PBEsol run on Ba4S2SeTe in Pmmm finished: E_f = -2.00 eV atom⁻¹
r²SCAN run on Co3NiZr8 in P422 finished: E_f = -0.21 eV atom⁻¹
PET-MAD-S 1.6 (machine-learned potential) run on HfN4Ti2V in Pmm2 finished: E_f = -1.73 eV atom⁻¹
rSCAN run on AgLiO in F-43m finished: E_f = -0.71 eV atom⁻¹
MACE-MPA-0 (machine-learned potential) run on LaRu in P6_3/mmc finished: E_f = -0.12 eV atom⁻¹
PBEsol run on Cd3Hf2In6La in C2/m finished: E_f = -0.24 eV atom⁻¹
MACE-MPA-0 (machine-learned potential) run on LiNb3O8 in C2/c finished: E_f = -2.70 eV atom⁻¹
r²SCAN run on Al2NiPt in P4/mmm finished: E_f = -0.82 eV atom⁻¹
SevenNet-0 (machine-learned potential) run on Cs2AuCl in R-3m finished: E_f = -1.18 eV atom⁻¹
PET-OMat-S (machine-learned potential) run on Ge3MoSiV in Cm finished: E_f = -0.19 eV atom⁻¹
r²SCAN run on Ag3F2Se in Immm finished: E_f = -0.85 eV atom⁻¹
r²SCAN run on Mg3O8Sb2 in R-3m finished: E_f = -2.10 eV atom⁻¹
r²SCAN run on Pd3Rh2 in I4/mmm finished: E_f = 0.10 eV atom⁻¹
PBEsol run on Ag3Cu3La4Pt2 in Fmm2 finished: E_f = -0.43 eV atom⁻¹
PBEsol run on AgBaGaZn2 in Imm2 finished: E_f = -0.25 eV atom⁻¹
PBEsol run on InLa2Sr in P4/mmm finished: E_f = -0.16 eV atom⁻¹
BEEF-vdW run on Ni6SnW in P4/mmm finished: E_f = -0.10 eV atom⁻¹
r²SCAN-L run on IrRuSi2Zr in I-4m2 finished: E_f = -0.82 eV atom⁻¹
MS2 run on Rh2W in Cmcm (remark: doubtful: it includes the strain energy of another functional's geometry) finished: E_f = -0.21 eV atom⁻¹
HSE06 run on AsCa2Cl in P4/mmm finished: E_f = -1.75 eV atom⁻¹
r²SCAN+D4 run on Ca6Mg2O in Fm-3m (remark: doubtful: it includes the strain energy of another functional's geometry) finished: E_f = -0.69 eV atom⁻¹
r²SCAN run on Al2Cu2S2SeTe in Cm finished: E_f = -0.59 eV atom⁻¹
r²SCAN+rVV10 run on ScAsO4 in P21/c (remark: doubtful: it includes the strain energy of another functional's geometry) finished: E_f = -2.47 eV atom⁻¹
vdW-DF3-opt2 run on CsI5In4 in I4/m finished: E_f = -0.91 eV atom⁻¹
MS0 run on PtAgIn6 in P-6m2 finished: E_f = 0.01 eV atom⁻¹
HSE06 run on Ag3NiAl4 in P4/mmm finished: E_f = -0.18 eV atom⁻¹
LDA run on AlZn3 in R-3m (remark: doubtful: it includes the strain energy of another functional's geometry) finished: E_f = 0.03 eV atom⁻¹
SevenNet-0 (machine-learned potential) run on AlNZr2 in R-3m finished: E_f = -1.09 eV atom⁻¹
AM05+SOC run on AuInMg4 in I422 (remark: doubtful: it includes the strain energy of another functional's geometry) finished: E_f = -0.20 eV atom⁻¹
r²SCAN run on CsGaS2 in I4/mcm finished: E_f = -1.16 eV atom⁻¹
r²SCAN run on Ir3Mo4Pt in Fmm2 finished: E_f = -0.35 eV atom⁻¹
WC run on HfRu2Sb2Zr in P-4m2 (remark: doubtful: it includes the strain energy of another functional's geometry) finished: E_f = -0.55 eV atom⁻¹